[optPBE-vdW] hexagonal Ti6Ga2As (space group P-62m, No. 189), Li dopant on a Ga site, with 25% lithium: electronic DOS in a window of about ±0.4 eV centered on the Fermi energy = 1.099 states/eV per atom
[HISS] monoclinic In6GaSn2 (space group C2/m, No. 12), neutral Ga on the In site (next to 9 In and 2 Sn), calculated in a cell of 27 atoms: electronic DOS in a window of about ±0.4 eV centered on the Fermi energy = 0.394 states/eV per atom
[DFT-HSE06] C14 Be2W, neutral Be vacancy defect (site 1 of 2), calculated in a cell of 36 atoms: electronic DOS in a window of about ±0.4 eV centered on the Fermi energy = 0.214 states/eV per atom
[DFT-r2SCAN] full-Heusler Co2MnGa, Sb dopant on a Ga site, 1 of 8 replaced: electronic DOS in a window of about ±0.4 eV centered on the Fermi energy = 0.712 states/eV per atom, degree of spin polarisation around E_F = 8.89 %, total magnetic moment per cell = 36.69 μB, maximum atom-resolved spin moment = 3.134 μB
[DFT-r2SCAN] orthorhombic La4Ir3Cu (space group Pmm2, No. 25), neutral La on the Ir site (site 1 of 3), calculated in a cell of 32 atoms: electronic DOS in a window of about ±0.4 eV centered on the Fermi energy = 0.671 states/eV per atom
[BEEF-vdW] 4H-niobium diselenide (space group P-6m2, No. 187), Rh dopant on a Nb site (site 2 of 3), 1 of 12 replaced: electronic DOS in a window of about ±0.4 eV centered on the Fermi energy = 0.720 states/eV per atom
[r2SCAN+D3(BJ)-ATM] Ti6Ga2C (space group P4/mmm): electronic DOS in a window of about ±0.4 eV centered on the Fermi energy = 0.934 states/eV per atom
[HISS] orthorhombic Sr2Ag3Zn4Sn (space group C222, No. 21), Ni dopant on a Zn site (site 1 of 3), 1 of 12 replaced: electronic DOS in a window of about ±0.4 eV centered on the Fermi energy = 0.350 states/eV per atom
[DFT-HSE06] tetragonal Pd2AuZn3 (space group P4/mmm, No. 123), Ag dopant on a Pd site, with 12.5% silver: electronic DOS in a window of about ±0.4 eV centered on the Fermi energy = 0.270 states/eV per atom
[DFT-PBEsol] GeSi15 (space group R3), Al substituting for Si (site 5 of 7), 1 in 30 (remark: doubtful): electronic DOS in a window of about ±0.4 eV centered on the Fermi energy = 0.156 states/eV per atom
[r2SCAN+D3(BJ)] cubic YPd3S4 (space group Pm-3n, No. 223): electronic DOS in a window of about ±0.4 eV centered on the Fermi energy = 0.272 states/eV per atom
[DFT-PBEsol] hexagonal Sr5Ir3O12 (space group P-62m, No. 189): electronic DOS in a window of about ±0.4 eV centered on the Fermi energy = 0.517 states/eV per atom
[DFT-PBEsol] Mn2FeCoN4 (space group I-4): electronic DOS in a window of about ±0.4 eV centered on the Fermi energy = 0.812 states/eV per atom
[WC] Ca2Au3Zn4Sn (space group C222), In substituting for Au (8-fold site), 1 in 9: electronic DOS in a window of about ±0.4 eV centered on the Fermi energy = 0.402 states/eV per atom
[DFT-HSE06] TiNbCAs (space group P-3m1), neutral Nb-on-As antisite, 32-atom cell: electronic DOS in a window of about ±0.4 eV centered on the Fermi energy = 0.286 states/eV per atom
[DFT-PBEsol] monoclinic Al8N4P2SbAs (space group Pm, No. 6): electronic DOS in a window of about ±0.4 eV centered on the Fermi energy = 0.224 states/eV per atom